Simulation summary

## Th$_{2}$CSe in No. 166
r2SCAN+rVV10 results
net magnetic moment μ: 0.00 Bohr magnetons per atom

## Cd4Se3S in P-43m
DFT (r2SCAN) results
net magnetic moment μ: 0.00 Bohr magnetons per atom

## BaBeSiO2F4 in P-1
DFT (r2SCAN) results
formation energy: -3.59 eV/atom

## LiSc$_{2}$(SH)S$_{3}$ in No. 6
the study of doping limits (r2SCAN, against HSE06's band edges) results
n-type doping limit (E$_{CBM}$ − E$_{F}$): 1.37 eV

## Ca$_{3}$YbLu$_{2}$Nb$_{2}$O$_{12}$ in No. 1
DFT (r2SCAN) results
shear modulus G: 86 GPa
modulus of elasticity: 219 GPa

## AgScZr$_{2}$Te$_{6}$ in No. 162, (0001) slab
the study of adsorption in HSE06 (starting from r2SCAN's structures) results
CO adsorption energy (HSE06): -0.57 eV

## MnSi$_{15}$N$_{32}$ in No. 148
DFT (r2SCAN) results
formation energy: -0.59 eV/atom

## Hf26N35 in C2/m, (001) surface
DFT (r2SCAN) results
specific surface energy: 1.21 J/m^2

## scheelite SrWO$_{4}$ in No. 88, neutral O monovacancy, O-rich conditions
r2SCAN+U results
ΔE$_{f}$: 5.54 eV

## Zr$_{12}$CdTlC$_{6}$Te$_{4}$ in No. 174
DFT (r2SCAN) results
net magnetic moment μ: 0.00 Bohr magnetons per atom

## Sr$_{6}$MgTh$_{6}$F$_{30}$ in No. 148, (3$\bar{1}$$\bar{2}$1) slab
r2SCAN+rVV10 results
specific surface energy: 0.71 J/m^2

## Zr$_{2}$VCo$_{2}$IrGeBi$_{2}$ in No. 44
DFT (r2SCAN) results
D$_{calc}$: 10.19 g/cc
energy above the convex hull of competing phases: 132 meV/atom
cohesive energy (E$_{coh}$): 4.96 eV/atom

## Pt$_{3}$GaSi$_{4}$ in No. 194
DFT (r2SCAN) results
formation energy: -0.57 eV/atom

## Ra$_{2}$CePtO$_{6}$ in No. 164
r2SCAN+U results
D$_{calc}$: 9.15 g/cc
energy above the convex hull of competing phases: 46 meV/atom

## ScPtAl in No. 74
r2SCAN, from the Fermi surface results
mean plasma frequency: 4.51 eV

## Y$_{3}$InSbAsTe$_{2}$ in No. 160
DFT (r2SCAN) results
formation energy: -1.37 eV/atom

## V$_{6}$MoTc$_{2}$ in No. 164
DFT (r2SCAN) results
formation energy: -0.28 eV/atom

## CaMgTe$_{2}$ in No. 164
HSE06 with spin-orbit coupling where it matters, at 300 K results
density of states effective mass of holes calculated with the HSE06 hybrid functional: 0.65 m_0

## Cs$_{2}$Ca$_{2}$BiSb in No. 99
r2SCAN+rVV10 results
formation energy: -0.98 eV/atom

## Sc$_{3}$Al in No. 221
DFT (r2SCAN) results
remark: the magnetic order is undecided
largest local moment: 0.43 Bohr magnetons
μ_0M_s: 0.23 T
absolute spin polarisation at the Fermi level: 56 %
energy advantage of parallel spin alignment over the best alternative arrangement: 1 meV per magnetic atom

## CsLa$_{3}$SnTe$_{3}$ in No. 59
r2SCAN+rVV10 results
V/N: 38.8 Å^3/atom

## Pd$_{3}$Te in No. 82, (110) slab
DFT (r2SCAN) results
ΔE$_{ads}$ of undissociated CH$_{4}$ at the r²SCAN level: -0.09 eV

## K11Zr24N36 in P-31m
DFT (r2SCAN) results
bulk elastic modulus: 132 GPa

## TlBa$_{4}$Ti$_{2}$Ta$_{3}$O$_{16}$ in No. 123
hybrid DFT (HSE06) results
theoretical VBM–CBM gap: 2.76 eV

## Au$_{3}$GaAl$_{8}$ in No. 160
DFT (r2SCAN) results
D$_{calc}$: 6.59 g/cc
energy above the convex hull of competing phases: 76 meV/atom
cohesive energy (E$_{coh}$): 3.78 eV/atom
density of states at the Fermi level: 0.24 per eV per atom

## NaBaB$_{3}$O$_{6}$ in No. 20
DFT (r2SCAN) results
formation energy: -2.68 eV/atom

## UReB4 in R-3m
DFT (r2SCAN) results
largest local moment: 0.91 Bohr magnetons
μ_0M_s: 0.00 T
absolute spin polarisation at the Fermi level: 0.00 %
energy advantage of parallel spin alignment over the best alternative arrangement: -4.5 meV per magnetic atom

## Ba$_{2}$MnO$_{3}$ in No. 15, (010) slab
PET-MAD, on structures that it relaxed and DFT didn't results
remark: on (010), O next to Ba, H to O
dissociative adsorption energy of H$_{2}$O with fragments on neighboring sites, relaxed and evaluated with a machine-learned potential: -0.83 eV

## Li3VO4 in Pmn21
DFT (r2SCAN) results
D$_{calc}$: 2.69 g/cc
energy above the convex hull of competing phases: -154 meV/atom
cohesive energy (E$_{coh}$): 5.15 eV/atom

## PrAcAl2O6 in R32
DFT (r2SCAN) results
D$_{calc}$: 7.73 g/cc
energy above the convex hull of competing phases: 14 meV/atom

## Ti2VO6 in P42/mnm
r2SCAN+U results
formation energy: -3.00 eV/atom

## CaSi$_{2}$O$_{5}$ in No. 14
hybrid DFT (HSE06) results
theoretical min. direct gap: 6.84 eV